Crystal & Symmetry & System & Theory & Result \\
\hline
Ni$_3$Pt$_4$Cr & I4/mmm & -3.6% [001] uniaxial strain, lateral dimensions fixed & DFT-PBEsol & strain energy E$_s$ 18.81 meV/atom; uniaxial stress σ (positive in tension) -13.02 GPa \\
AuNaSr$_2$O$_4$ & P4/mmm & - & DFT-r2SCAN & average volume per atom 14.8 Å^3/atom \\
V$_3$HfSiC$_2$ & Cmcm & - & DFT-PBEsol & average volume per atom 11.8 Å^3/atom \\
Hf3Zr3PtNi & R3 & - & PET-OMat-S (machine-learned potential) & polycrystalline shear modulus in the Voigt-Reuss-Hill approximation 25.61 GPa; polycrystalline Young's modulus (Hill) 71.63 GPa; elastic tensor component C$_{11}$ 151.2 GPa; elastic tensor component C$_{12}$ 91.46 GPa; elastic tensor component C$_{13}$ 109.7 GPa; elastic tensor component C$_{33}$ 135.2 GPa \\
Al$_2$Ga$_2$InP$_5$ & C222 & - & GFN1-xTB (tight binding) & average volume per atom 22.6 Å^3/atom \\
GdOH & R$\bar{3}$m & (0001)-plane biaxial strain: +3% & DFT-HSE06 & electron effective mass m* 0.70 mₑ \\
NiCuAl2 & Imm2 & - & DFT-r2SCAN & maximum first-shell bond length around aluminum 2.746 Å \\
MoW$_3$Se$_6$Te$_2$ & Pmm2 & shear strain of +4.5% between the [010] and [001] directions & rev-vdW-DF2 & computed lowest direct band-gap energy E$_{dir}$ 0.871 eV \\
CoIr$_2$Fe & Pmmn & (001)-plane biaxial strain: +1% & DFT-PBEsol & mean density of states in a window of roughly ±0.2 eV centred on E$_F$ 1.251 states/eV per atom; spin polarization ratio near the Fermi energy 25.83 %; maximum local spin moment 1.987 Bohr magnetons; strain energy E$_s$ 4.174 meV/atom; direction-averaged in-plane stress σ$_{ip}$ (positive for tension) 5.541 GPa \\
Al$_{12}$PtNi & P$\bar{1}$ & - & N12 & mean density of states in a window of roughly ±0.4 eV centred on E$_F$ 0.338 states/eV per atom \\
CdZn$_7$Pt & Fmm2 & - & DFT-PBEsol & lowest q = 0 optical phonon frequency ν$_{opt}$ (minus sign if imaginary) 65.69 cm-1 \\
PbZrMg$_2$O$_6$ & R3 & - & DFT-HSE06 & electron effective mass m* 0.57 mₑ \\